First-principles data

OFR2 predicts that ZrGaCN (space group R3m) has a volume of 12.6 Å³/atom.
LDA predicts that Cd4STe3 (space group C2/m) has a computed band gap of 0.00 eV.
PET-MAD-S 1.6 (machine-learned potential) gives GaAgHf4N2 (space group P-6m2) (remark: without LO-TO splitting) a highest zone-center phonon of 525 cm-1.
B3PW91 predicts that chalcopyrite GaAgSe2 (pressure: 3 GPa) has a computed band gap of 1.76 eV. Experimentally, GaAgSe2 (chalcopyrite, I-42d) at ambient pressure has a band gap of 1.8 eV (298 K).
PET-OMAD-S (machine-learned potential) gives NiB (space group I4_1/amd) a bulk modulus of 271 GPa.
PET-OMat-S (machine-learned potential) gives In4N3Sb (space group Pm) (remark: without LO-TO splitting) a highest zone-center phonon of 491 cm-1.
vdW-DF2 predicts that AlB2-type ScB2 has a resistivity times mean free path, ρλ (along c) of 12.09 10⁻¹⁶ Ω m².
HSE06 gives W2NiAl3 (space group R-3m) (-3% uniaxial strain along [0001]) a computed band gap of 0.00 eV.